Computed values

With HSE06 (relaxed in HSE06), we obtain for interstitial H in a-InGaZnO4 at a reduced density of 5.53 g/cm³ (simulation cell of 168 atoms, sample ID 6) (remark: a learned potential made the glass; the activation energy is too high, to judge by measurements) a migration energy for long-range transport measured from the global-minimum site, charge state +1 of 1.35 eV.
Calculations on oxygen vacancy in amorphous In–Ga–Zn–O (In:Ga:Zn = 4:2:3) (simulation cell of 168 atoms, sample ID 1) with HSE06 (remark: a learned potential made the glass; not checked against measurements) yield a migration energy for long-range transport measured from the global-minimum site, charge state +2 of 1.66 eV.
With DD-PBE0, we obtain for interstitial H in a non-crystalline In-Ga-Zn mixed oxide (In:Ga:Zn = 1:1:4 by moles of metal) (simulation cell of 156 atoms, sample ID 6) (remark: a learned potential made the glass; the activation energy is too high, to judge by measurements) a migration energy for long-range transport measured from the global-minimum site, charge state +1 of 1.27 eV.
Calculations on interstitial H in a non-crystalline In-Ga-Zn mixed oxide (In:Ga:Zn = 2:3:1 by moles of metal) (simulation cell of 174 atoms, sample ID 7) with r2SCAN (remark: a learned potential made the glass; the activation energy is too high, to judge by measurements) yield a migration energy for long-range transport measured from the global-minimum site, charge state +1 of 1.35 eV.
With DD-PBE0, we obtain for interstitial H in amorphous In-Ga oxide (In:Ga = 2:1) (180-atom sample no. 5) (remark: a learned potential made the glass; the activation energy is too high, to judge by measurements) a migration energy for long-range transport measured from the global-minimum site, charge state +1 of 1.27 eV.
Calculations on interstitial hydrogen in amorphous indium zinc oxide (In:Zn = 1:5) (simulation cell of 150 atoms, sample ID 3) with HSE06 (remark: a learned potential made the glass; the activation energy is too high, to judge by measurements) yield a migration energy for long-range transport measured from the global-minimum site, charge state +1 of 1.26 eV.
With HSE06, we obtain for interstitial H in amorphous In-Ga-Zn oxide (In:Ga:Zn = 1:3:2) (168-atom sample no. 4) (remark: a learned potential made the glass; the activation energy is too high, to judge by measurements) a migration energy for long-range transport measured from the global-minimum site, charge state +1 of 1.32 eV.
Calculations on interstitial H in a non-crystalline In-Ga-Zn mixed oxide (In:Ga:Zn = 3:2:1 by moles of metal) (mean of the samples) with HISS (remark: a learned potential made the glass; the activation energy is too high, to judge by measurements) yield a migration energy for long-range transport measured from the global-minimum site, charge state +1 of 1.39 eV.
Calculations on interstitial H in amorphous In-Ga oxide (In:Ga = 1:2) (180-atom sample no. 8) with HSE06 (relaxed in HSE06) (remark: a learned potential made the glass; the activation energy is too high, to judge by measurements) yield a migration energy for long-range transport measured from the global-minimum site, charge state +1 of 1.77 eV.
Calculations on interstitial hydrogen in amorphous gallium zinc oxide (Ga:Zn = 1:1) (simulation cell of 162 atoms, sample ID 6) with HSE06 (remark: a learned potential made the glass; the activation energy is too high, to judge by measurements) yield a migration energy for long-range transport measured from the global-minimum site, charge state +1 of 1.35 eV.
With r2SCAN, we obtain for interstitial H in amorphous In-Ga-Zn oxide (In:Ga:Zn = 3:1:1) (168-atom sample no. 4) (remark: a learned potential made the glass; the activation energy is too high, to judge by measurements) a migration energy for long-range transport measured from the global-minimum site, charge state +1 of 1.17 eV.
With HSE06 (relaxed in HSE06), we obtain for an O vacancy in amorphous In-Ga oxide (In:Ga = 1:5) (180-atom sample no. 4) (remark: a learned potential made the glass; not checked against measurements; corrected for the glass's own relaxation) a migration energy for long-range transport measured from the global-minimum site, charge state +2 of 1.24 eV.
Calculations on interstitial hydrogen in amorphous indium zinc oxide (In:Zn = 2:1) (simulation cell of 168 atoms, sample ID 7) with HSE06 (relaxed in HSE06) (remark: a learned potential made the glass; the activation energy is too high, to judge by measurements) yield a migration energy for long-range transport measured from the global-minimum site, charge state +1 of 1.39 eV.
Calculations on interstitial hydrogen in amorphous gallium zinc oxide (Ga:Zn = 2:1) (simulation cell of 168 atoms, sample ID 2) with r2SCAN (remark: a learned potential made the glass; the activation energy is too high, to judge by measurements) yield a migration energy for long-range transport measured from the global-minimum site, charge state +1 of 1.18 eV.
Calculations on interstitial hydrogen in amorphous indium gallium oxide (In:Ga = 1:1) (simulation cell of 180 atoms, sample ID 4) with HISS (remark: a learned potential made the glass; the activation energy is too high, to judge by measurements) yield a migration energy for long-range transport measured from the global-minimum site, charge state +1 of 1.59 eV.
With r2SCAN, we obtain for interstitial hydrogen in amorphous gallium zinc oxide (Ga:Zn = 1:2) (simulation cell of 156 atoms, sample ID 5) (remark: a learned potential made the glass; the activation energy is too high, to judge by measurements) a migration energy for long-range transport measured from the global-minimum site, charge state +1 of 1.41 eV.